Calculated properties

With r2SCAN-D4//ωB97X-D3(BJ), we obtain for the gas-phase dissociative ionization e⁻ + BFCl2 → BFCl + Cl⁺ + 2 e⁻ (remark: not checked against measurements) a thermodynamic threshold (T = 0 K) of 18.07 eV.
With CCSD(T)//ωB97X-D3(BJ), we obtain for dissociative attachment of a free electron to an isolated ZnO molecule producing Zn and O⁻ (remark: not checked against measurements; the neutral has a lower form) a thermodynamic threshold (T = 0 K) of -0.33 eV.
With B2GP-PLYP-D3(BJ)//ωB97X-D3(BJ), we obtain for the gas-phase dissociative electron attachment e⁻ + W(tBu)Cl5 → WCl5⁻ + tBu (remark: not checked against measurements) a thermodynamic threshold (T = 0 K) of -2.39 eV.
Calculations on the gas-phase dissociative ionization e⁻ + HfCpBr → HfBr⁺ + Cp + 2 e⁻ with r2SCAN-D4//ωB97X-D3(BJ) (remark: not checked against measurements; a ground state's spin is unsure) yield a thermodynamic threshold (T = 0 K) of 11.52 eV.